NbMoAs4 (P2/m), [010]–[001] shear strain: +2.25%
functional: DFT (LDA)
density of states within about 0.4 eV of the Fermi level: 0.374 states/eV per atom

Cu3Au-type Ni3In, non-spin-polarized
functional: DFT (LDA)
density of states within about 0.4 eV of the Fermi level: 1.368 states/eV per atom

Nb4Mn4Ni4Tl3Ga (P-43m)
functional: DFT-PBEsol
remark: not the ground state
density of states within about 0.4 eV of the Fermi level: 1.163 states/eV per atom
spin polarisation near the Fermi level: -20.41 %
shear modulus (Hill average): 40.82 GPa
Young's modulus (Hill average): 108.2 GPa
elastic constant C11: 123.9 GPa
elastic constant C12: 92.37 GPa

ZrTeSe (P1), P1 site ordering, fraction of unlike pairs = 58%
functional: BLYP
density of states within about 0.4 eV of the Fermi level: 0.269 states/eV per atom

ReW3O12 (Im-3m)
functional: PBEsol+U
density of states within about 0.4 eV of the Fermi level: 0.124 states/eV per atom

Ca4Au2S (P21/m)
functional: v2-sregTM
density of states within about 0.4 eV of the Fermi level: 0.532 states/eV per atom

In3S4 (Fd-3m), ε_biax = +2% in the (001) plane
functional: AM05
density of states within about 0.4 eV of the Fermi level: 0.337 states/eV per atom

LaIrSi (P213)
functional: revTPSS
density of states within about 0.4 eV of the Fermi level: 0.402 states/eV per atom

MnNi10 (C2/m), +3.6% uniaxial strain along [010], other dimensions held
functional: DFT-PBEsol
density of states within about 0.4 eV of the Fermi level: 1.453 states/eV per atom
spin polarisation near the Fermi level: -44.25 %
largest spin moment on one atom: 3.140 μB
energy relative to the unstrained cell: 11.97 meV/atom
uniaxial stress, positive in tension: 9.820 GPa

CoIr2Ni3GeSi5 (Pmm2)
functional: rMS-RPBEl
density of states within about 0.4 eV of the Fermi level: 0.302 states/eV per atom
spin polarisation near the Fermi level: -8.76 %
largest spin moment on one atom: 0.598 μB

Pt5Ga3 (Pbam)
functional: LDA (VWN)
density of states within about 0.4 eV of the Fermi level: 0.303 states/eV per atom

Ru4Ag2CuNi5 (Cm), Cm site ordering, fraction of unlike pairs = 22%
functional: DFT (r2SCAN)
density of states within about 0.4 eV of the Fermi level: 0.834 states/eV per atom
spin polarisation near the Fermi level: -28.77 %
largest spin moment on one atom: 1.717 μB
energy relative to the Cm order with 44% unlike pairs: -1.938 meV/atom